Crystal & Space group & System & Functional & Result \\
\hline
YPaO4 & I41/amd & - & DFT (r2SCAN) & density 8.26 g/cm³; cohesive energy 7.66 eV/atom \\
NbMnSi & P-62m & - & DFT (r2SCAN) & density 6.78 g/cm³; energy above competing phases 11 meV/atom; cohesive energy 5.38 eV/atom; states at Fermi level 0.56 per eV per atom \\
Sr2Mg17 & R-3m & no spin & DFT (r2SCAN) & density 2.00 g/cm³; cohesive energy 1.77 eV/atom; states at Fermi level 0.456 per eV per atom \\
AuAgTeSe$_3$ & P2$_1$/m, no. 11 & - & r2SCAN+rVV10 & density 7.43 g/cm³; energy above competing phases 36 meV/atom; cohesive energy 3.00 eV/atom \\
InY$_3$S$_6$ & Cmc2$_1$, no. 36 & - & r2SCAN+rVV10 & density 4.08 g/cm³; energy above competing phases 20 meV/atom; cohesive energy 5.41 eV/atom \\
PdBi$_{24}$As$_7$S$_{48}$ & P1, no. 1 & - & r2SCAN+rVV10 & density 5.84 g/cm³; energy above competing phases 59 meV/atom; cohesive energy 3.27 eV/atom \\
TiZrC & Imma, no. 74 & - & DFT (r2SCAN) & density 5.43 g/cm³; energy above competing phases 34 meV/atom; cohesive energy 6.71 eV/atom; states at Fermi level 0.34 per eV per atom \\
Zn$_2$SrN$_2$ & P-3m1, no. 164 & - & DFT (r2SCAN) & density 6.09 g/cm³; energy above competing phases -2 meV/atom; cohesive energy 3.28 eV/atom \\
Sr$_3$Si$_2$ & P4$_3$2$_1$2, no. 96 & - & DFT (r2SCAN) & density 3.60 g/cm³; energy above competing phases 38 meV/atom; cohesive energy 3.40 eV/atom \\
AlPdGd & Pnma, no. 62 & - & DFT (r2SCAN) & density 7.98 g/cm³; energy above competing phases -47 meV/atom; cohesive energy 4.77 eV/atom; states at Fermi level 0.46 per eV per atom \\
Ga$_{16}$NiCo$_{47}$ & Fmm2, no. 42 & - & DFT (r2SCAN) & density 8.96 g/cm³; energy above competing phases 80 meV/atom; cohesive energy 4.28 eV/atom; states at Fermi level 0.87 per eV per atom \\
Ga$_{16}$Co$_{47}$Nb & Fmm2, no. 42 & - & DFT (r2SCAN) & density 8.88 g/cm³; energy above competing phases 20 meV/atom; cohesive energy 4.37 eV/atom; states at Fermi level 0.63 per eV per atom \\
Ru$_4$CeP$_{12}$ & Im-3, no. 204 & - & DFT (r2SCAN) & density 5.80 g/cm³; energy above competing phases -16 meV/atom; cohesive energy 4.88 eV/atom \\
SnAlMg$_{14}$ & P-6m2, no. 187 & - & DFT (r2SCAN) & density 2.28 g/cm³; energy above competing phases 40 meV/atom; cohesive energy 1.94 eV/atom; states at Fermi level 0.40 per eV per atom \\
inverse perovskite PbBa$_3$O & Pm-3m, no. 221 & - & r2SCAN+rVV10 & density 6.50 g/cm³; cohesive energy 4.17 eV/atom; states at Fermi level 0.023 per eV per atom \\
FeYSi$_3$ & I4mm, no. 107 & - & DFT (r2SCAN) & density 4.86 g/cm³; energy above competing phases 51 meV/atom; cohesive energy 5.04 eV/atom; states at Fermi level 0.38 per eV per atom \\
V7Cr & I4/mmm & - & DFT (PBEsol) & density 6.69 g/cm³; energy above competing phases 7 meV/atom; states at Fermi level 1.54 per eV per atom \\
WIn$_7$Se$_{20}$ & P1, no. 1 & - & r2SCAN+rVV10 & density 5.43 g/cm³; energy above competing phases 143 meV/atom; cohesive energy 3.24 eV/atom \\
NaSrBr3 & R-3 & - & DFT (r2SCAN) & density 3.41 g/cm³; energy above competing phases 27 meV/atom; cohesive energy 3.52 eV/atom \\
Hg2InBi5 & Cm & - & r2SCAN+rVV10 & density 10.77 g/cm³; energy above competing phases 106 meV/atom; cohesive energy 2.01 eV/atom; states at Fermi level 0.37 per eV per atom \\
Gd2ReO5 & P4/n & - & DFT (r2SCAN) & density 9.18 g/cm³; energy above competing phases -14 meV/atom; cohesive energy 6.74 eV/atom \\
Ru$_3$Er$_2$Ge$_5$ & Ibam, no. 72 & - & DFT (r2SCAN) & density 9.62 g/cm³; energy above competing phases -39 meV/atom; states at Fermi level 0.14 per eV per atom \\
Ga$_2$Co$_{15}$Ce$_2$ & R-3m, no. 166 & - & DFT (r2SCAN) & density 8.74 g/cm³; energy above competing phases 94 meV/atom; cohesive energy 4.52 eV/atom; states at Fermi level 0.71 per eV per atom \\
Lu7Bi8ZrO32 & I222 & - & B3LYP & density 9.36 g/cm³ \\